Formula & Space group & Case & Method & Remark & Result \\
\hline
baddeleyite-type HfO$_{2}$ & - & C$_\text{O}$-Lu$_\text{Hf}$, charge 0, at a 3-fold site of O, C1 symmetry, local vibrational mode: the only one & DFT (r2SCAN) & - & fraction of the mode's kinetic energy localized on the defect's C atom 0.73; normalized kinetic energy distribution (KED) weight in the mode for a neighboring O atom 1.48 Å away from the defect's C 0.20 \\
4H-SiC & P63mc & interstitial N next to interstitial O, 4H polytype, charge -1, Cs symmetry, local vibrational mode: the 3rd highest of 5 & DFT (r2SCAN) & may lie within the host's longitudinal optical band & kinetic energy distribution (KED) fraction for one carbon atom 1.42 Å from the defect's nitrogen 0.35; fraction of the mode's kinetic energy localized on the defect's O atom 0.34; fraction of the mode's kinetic energy localized on the defect's N atom 0.12; mode kinetic energy fraction on the larger contributor of 2 nearby C atoms 0.04; fraction of the mode's kinetic energy on a nearby C atom (smaller contribution of 2 such atoms) 0.03; kinetic energy distribution (KED) fraction for one silicon atom 1.69 Å from the defect's nitrogen 0.02 \\
alpha-quartz SiO2 & P3221 & C on Si's site next to interstitial O, charge 0, C1 symmetry, local vibrational mode: the 4th highest of 5, in a phonon gap & DFT (r2SCAN) & - & mode kinetic energy fraction on O at 1.38 Å from the defect C atom (higher value of 2 such neighbors) 0.27; fraction of the mode's kinetic energy localized on the defect's C atom 0.19; fraction of the mode's kinetic energy on an O atom 1.38 Å from the defect's C (smaller fraction of 2 such atoms) 0.18; mode kinetic energy fraction on the larger contributor of 2 nearby Si atoms 0.13; fraction of the mode's kinetic energy on a nearby Si atom (smaller contribution of 2 such atoms) 0.12; fraction of the mode's kinetic energy localized on the defect's O atom 0.03 \\
GaN & - & Sc$_\text{Ga}$-H$_\text{i}$, charge +1, Cs symmetry, local vibrational mode: the highest of 5, mainly a stretch of N-H & DFT (r2SCAN) & - & fraction of the mode's kinetic energy localized on the defect's H atom 0.94; normalized kinetic energy distribution (KED) weight in the mode for a neighboring N atom 1.02 Å away from the defect's H 0.07; polar angle θ of the displacement relative to c (defect H) 71 deg \\
Si & - & N$_\text{Si}$-S$_\text{Si}$, charge +1, C3v symmetry, local vibrational mode: the only one, 2-fold degenerate & DFT (r2SCAN) & - & fraction of the mode's kinetic energy localized on the defect's N atom 0.79; higher of the kinetic energy distribution (KED) fractions for the 2 silicon atoms 1.83 Å from the defect's nitrogen 0.07; mode KE fraction on one Si at 1.83 Å from defect N (lower of 2 values) 0.07; kinetic energy distribution (KED) fraction for one silicon atom 1.84 Å from the defect's nitrogen 0.07 \\